Calculated properties

Cd3In2SnO8 (cadmium indium tin oxide) (#8); SevenNet-l3i5+D3(BJ) (machine-learned potential); enthalpy of formation: -1.35 eV/atom
LiScFe2O4 (lithium scandium iron oxide) (#123); optB88-vdW (remark: doubtful: it includes the strain energy of another functional's geometry); enthalpy of formation: -2.21 eV/atom
cubic perovskite lead(II) zirconate, started as Pm-3m; PBEsol; enthalpy of formation: -2.48 eV/atom
GaBSb2 (P-4m2); r2SCAN+D4; enthalpy of formation: 0.20 eV/atom
CGe2Si2Ta (#156); r2SCAN (remark: doubtful: it includes the strain energy of another functional's geometry); enthalpy of formation: 0.27 eV/atom
S4Se2Sn2Ti (#164); r2SCAN+rVV10 (remark: doubtful: it includes the strain energy of another functional's geometry); enthalpy of formation: -0.82 eV/atom
VRuSi (vanadium ruthenium silicide) (#46); PBE; enthalpy of formation: -0.52 eV/atom
CuHfO6ScTi (#146); r2SCAN; enthalpy of formation: -3.07 eV/atom
As4GeSiZn2 (#7); PBEsol; enthalpy of formation: -0.14 eV/atom
Cl2F6TiV (#225); PBE; enthalpy of formation: -2.11 eV/atom
intermetallic DyNi2Ga (#62); PBE; enthalpy of formation: -0.53 eV/atom
CNTiZr (#160); PET-OMat-S (machine-learned potential); enthalpy of formation: -1.34 eV/atom
In4Se3S (P3m1); PBE+D3(BJ); enthalpy of formation: -0.51 eV/atom
In4AlAs5 (R3m); PET-MAD-S 1.6 (machine-learned potential); enthalpy of formation: -0.41 eV/atom
Na2Cl3 (sodium chloride) (#167); PBEsol; enthalpy of formation: -1.25 eV/atom
CGeSnTa (#25); PBEsol; enthalpy of formation: 0.57 eV/atom